Simulation summary

Q: What does DFT-r2SCAN give for PdPt3Se4 (P42/m)?
A: The G-modulus is 36 GPa and the E is 99 GPa.